DFT results

ωB97X-D3(BJ) predicts that the reactant complex of the gas-phase abstraction Co(Me-amd)2 + CH3 → Co(CH3NC(CH3)NCH2)(Me-amd) + CH4 (triplet; Me-amd: N,N'-dimethylacetamidinate) has a C-H distance (bond that the reaction breaks) of 1.10 Å, a C-H Mayer bond order (bond that the reaction breaks) of 0.96, a C-H distance (bond that the reaction forms) of 2.97 Å and a C-H Mayer bond order (bond that the reaction forms) of 0.00.
ωB97X-D3(BJ) gives the gas-phase abstraction Ti(CH3CH(CH3)O)4 + H → Ti(CH3CH(CH2)O)(CH3CH(CH3)O)3 + H2 a C-H distance (reacting bond in the first reactant) of 1.10 Å, a C-H Mayer bond order (reacting bond in the first reactant) of 0.96, a Hirshfeld charge on the Ti in the first reactant of 0.60 e and a Hirshfeld charge on the C at the reaction site in the first reactant of -0.12 e.
ωB97X-D3(BJ) predicts that the product complex of the gas-phase abstraction Ru(C2H5)Cp(CO)2 + F → Ru(CH3CH)Cp(CO)2 + HF (doublet) has a C-H distance (bond that the reaction breaks) of 1.83 Å, a C-H Mayer bond order (bond that the reaction breaks) of 0.17, a F-H distance (bond that the reaction forms) of 0.96 Å and a F-H Mayer bond order (bond that the reaction forms) of 0.86.
ωB97X-D3(BJ) predicts that the reactant complex of the gas-phase abstraction W((CH3)3CN)2(N(CH3)2)2 + CH3 → W((CH3)3CN)2(CH3NCH2)(N(CH3)2) + CH4 (doublet) has a C-H distance (bond that the reaction breaks) of 1.11 Å, a C-H Mayer bond order (bond that the reaction breaks) of 0.96, a C-H distance (bond that the reaction forms) of 3.12 Å and a C-H Mayer bond order (bond that the reaction forms) of 0.00.